Calculated properties

Cd2Zr3O8 (C2/m), -0.8% uniaxial strain along [001] / r2SCAN / average volume per atom: 14.1 Å^3/atom